With rev-vdW-DF2, we obtain for HCN adsorbed on the Ir(111) surface (remark: this method missed its lab check) an Ead (negative = bound) of -1.42 eV and a formation energy referenced to gas-phase CH4, NH3 and H2 of 1.79 eV.
With RPBE-D3//r2SCAN+rVV10, we obtain for atomic N adsorbed on diamond(100)-(2×1), with one H on each dimer atom (areal density of adsorbates: 0.99 nm⁻²) (remark: not checked against measurements; at best metastable, as a reacted form is lower in r2SCAN+rVV10) an energy of adsorption, negative when adsorption is favorable of -0.11 eV and an adsorption energy using one-half the total energy of free N2 as the zero of 4.95 eV.
With rev-vdW-DF2, we obtain for Mo(PhMe)2 adsorbed on Mo(110) (remark: this method missed its lab check) an Ead (negative = bound) of -2.06 eV and a formation energy (reference species: Mo(s), CH4(g), H2(g)) of 13.06 eV.
With r2SCAN+rVV10, we obtain for BuNH2 adsorbed on amorphous Si2N2O with 1.7 NH2, 3.4 OH and 3.4 NH per nm² (molecularly adsorbed at 0.85 per nm²) (remark: not checked against measurements; one small patch, and a learned potential made the glass; the surface is metastable, as it has a lower form) an energy of adsorption, negative when adsorption is favorable of -0.98 eV.
Calculations on AlCl3 on Al/Ni-terminated NiAl(110) with 7.5 preadsorbed Cl atoms/nm² (slab cell with a surface area of 0.94 nm²) with optB88-vdW//rev-vdW-DF2 (remark: the same calculation in rev-vdW-DF2 missed its lab check on clean surfaces; the layer rearranges into a higher form than its reference, and a lower one may exist; an adsorbed state may be short-lived) yield an Ead (negative = bound) of -0.55 eV and a weakening of adsorption relative to the clean surface (positive if weaker) of 1.19 eV.
Calculations on ZrCl4 adsorbate on 4H-SiC(0001) with a complete Si–OH termination layer (molecularly adsorbed at 1.02 per nm²) with HSE06-D3//r2SCAN+rVV10 (remark: not checked against measurements; an idealized termination) yield an energy of adsorption, negative when adsorption is favorable of -0.55 eV.
With RPA@PBEsol//r2SCAN+rVV10, we obtain for AlCl3 adsorbed on Cl-terminated Si(111), with one Cl on each top Si atom (molecularly adsorbed at 0.87 per nm²) (remark: not checked against measurements; counts from the monomer, though the vapour can be largely dimers) an energy of adsorption, negative when adsorption is favorable of -0.27 eV.
Calculations on CH3NCH2* on Si-terminated TaSi2(10-12) with rev-vdW-DF2 (remark: this method missed its lab check) yield an Ead (negative = bound) of -1.94 eV and a formation energy referenced to gas-phase CH4, NH3 and H2 of 1.17 eV.